PBEsol on HSE06 geometries run on sapphire (Al2O3), Cr dopant on an Al site, charge +2, spin 1/2, about C1 symmetry, nucleus: O with 1 Cr at 1.68 Å and 3 Al at 1.99 to 2.23 Å, 1.68 Å from the atom with the most spin (remark: the sign means little, as η is near 1) finished: oxygen-17 quadrupole coupling constant (QCC) = 1.63 MHz
r2SCAN on HSE06 geometries run on rutile TiO2, Ir dopant on a Ti site, charge 0, spin 1/2, about C2h symmetry, nucleus: O with 3 Ti at 1.94 to 1.99 Å, 4.08 Å from the atom with the most spin, mean of 4 alike finished: oxygen-17 quadrupole coupling constant (QCC) = 1.34 MHz, spin-up minus spin-down electron count in the atom's Voronoi cell = 0.004 electrons
r2SCAN on HSE06 geometries run on monoclinic ZrO2 (P2_1/c), C dopant on an O site complexed with an Al dopant on a Zr site, charge 0, spin 1/2, on the O site with 3 Zr at a mean 2.09 Å, about C1 symmetry, nucleus: O with 3 Zr at 2.10 to 2.19 Å, 2.76 Å from the atom with the most spin (remark: this charge is never the stable one) finished: oxygen-17 quadrupole coupling constant (QCC) = 0.50 MHz, spin-up minus spin-down electron count in the atom's Voronoi cell = 0.037 electrons
r2SCAN on HSE06 geometries run on hexagonal La2O3 (P-3m1), C on O's site, charge 0, spin 1, on the O site with 6 La at a mean 2.73 Å, about C2h symmetry, nucleus: O with 4 La at 2.37 to 2.43 Å, 3.14 Å from the atom with the most spin, mean of 4 alike finished: oxygen-17 quadrupole coupling constant (QCC) = -0.45 MHz, spin-up minus spin-down electron count in the atom's Voronoi cell = 0.026 electrons